Simulation summary

formula & symmetry & case & functional & remark & result \\
\hline
Ge4Se3S & P-1, triclinic & Mn_i defect, atomically ordered alloy, each species in equilibrium with its pure elemental phase & HSE & a lower state may be missing; a hybrid suits this metal reservoir poorly; not checked against measurements & formation energy with Fermi level in mid gap 0.07 eV; most stable charge with Fermi level in mid gap 2 e; formation energy with Fermi level at valence band top (charge +2) -1.40 eV; formation energy with Fermi level at valence band top (charge +1) -0.51 eV; formation energy with Fermi level at valence band top (charge 0) 0.62 eV \\
zinc-blende ZnS & F-43m & interstitial Mo, with the pure elements as reservoirs & r2SCAN with HSE06 band edges & a lower state may be missing; not checked against measurements & formation energy with Fermi level in mid gap 4.39 eV; most stable charge with Fermi level in mid gap 1 e \\
AlGaSb2 & P-4m2, tetragonal & Ag_Al defect, atomically ordered alloy, each species in equilibrium with its pure elemental phase & HSE & not checked against measurements & formation energy with Fermi level in mid gap 1.76 eV; most stable charge with Fermi level in mid gap -2 e; formation energy with Fermi level at valence band top (charge -1) 2.31 eV; formation energy with Fermi level at valence band top (charge -2) 2.86 eV \\
luzonite Ga3AlAs4 & P-43m & Cr on Ga's site, an ordered alloy, with the pure elements as reservoirs & HSE & a hybrid suits this metal reservoir poorly; not checked against measurements & formation energy with Fermi level in mid gap 1.35 eV; most stable charge with Fermi level in mid gap -1 e; formation energy with Fermi level at valence band top (charge +1) 1.36 eV; formation energy with Fermi level at valence band top (charge 0) 1.51 eV; formation energy with Fermi level at valence band top (charge -1) 2.19 eV \\
ferroelectric NbLiO3 & - & Cd_Nb defect, dopant-favourable growth limit, (Δμ_Cd, Δμ_Nb) = (-1.44, -7.72) eV with respect to the elements & r2SCAN with HSE06 band edges & not checked against measurements & formation energy with Fermi level in mid gap 2.37 eV \\
WO3 & P21/c, monoclinic & As_O defect, at the 4e position coordinated by 2 W atoms, mean bond length 1.91 Å, using elemental reservoirs & r2SCAN with HSE06 band edges & a lower state may be missing; an unsure finite-size correction; not checked against measurements & formation energy with Fermi level in mid gap -1.22 eV; most stable charge with Fermi level in mid gap 7 e \\
zinc-blende GaSb & F-43m, cubic & Ir_Ga defect, using elemental reference phases for the atomic chemical potentials & rev-vdW-DF2 with HSE06 band edges & an unsure finite-size correction; not checked against measurements & formation energy with Fermi level in mid gap 1.62 eV; most stable charge with Fermi level in mid gap 0.00 e \\
Zn4SeS3 & P-43m & I on Se's site, an ordered alloy, with the pure elements as reservoirs & r2SCAN with HSE06 band edges & not checked against measurements & formation energy with Fermi level in mid gap 1.10 eV; most stable charge with Fermi level in mid gap 1 e \\